DFT results

formula	symmetry	functional	result
HfMnAu4	C2/m	r²SCAN	states at the Fermi level 0.32 per eV per atom
FeNiRuAl	F-43m	r²SCAN	mean Bader basin volume (Fe) 10.5 Å³; mean Bader basin volume (Ni) 13.7 Å³; mean Bader basin volume (Ru) 20.3 Å³; mean Bader basin volume (Al) 5.6 Å³
RbPaF₆ (rubidium protactinium fluoride)	Cmme	r²SCAN with spin–orbit coupling	valence spin splitting 0.00 meV; valence spin splitting coefficient α 0.00 eV Å; conduction spin splitting 0.00 meV; conduction spin splitting coefficient α 0.00 eV Å
C19H14NOPS	P-1	r²SCAN+rVV10	electron density of states mass 13 m_e; effective density of conduction states at 300 K 1.1e+21 per cm³; distance to the next conduction band 0.00 eV; hole mass 18 m_e; hole density of states mass 8.2 m_e; effective density of valence states at 300 K 5.9e+20 per cm³
TiNb14Mo	Cmmm	r²SCAN	states at the Fermi level per eV per atom of its element (Ti 3d) 1.73; states at the Fermi level per eV per atom of its element (Nb 4d) 1.09; states at the Fermi level per eV per atom of its element (Mo 4d) 0.62
Mg-Pd-Ga compound Mg₂Pd₃Ga	Cmmm	r²SCAN	width of hyperbolic range 0.00 eV; mean interband ε2 from 800 to 2500 nm 13
ZrAuSb₂ (zirconium gold antimonide)	Amm2	r²SCAN	interband ε2 (3 eV) 14; interband ε2 (5 eV) 9.2
Ca3Sc2Si3O12	Ia-3d	r²SCAN	distance to the next valence band 0.00 eV
Sr5Ag4Zn	P4/mmm	r²SCAN	resistivity times mean free path along worst axis 17.5 ×10⁻¹⁶ Ω m²
Cu-Ag-Au compound Cu₅AgAu₄	Pmmm	r²SCAN	mean Bader basin volume (Cu) 11.3 Å³; mean Bader basin volume (Ag) 16.1 Å³; mean Bader basin volume (Au) 18.1 Å³
LaTiGe (lanthanum titanium germanide)	I4/mmm	r²SCAN	interband ε2 (3 eV) 14; interband ε2 (5 eV) 8.3
Y₆C₃TeS₂	C2/m	r²SCAN	calculated band gap with spin-orbit coupling 0.00 eV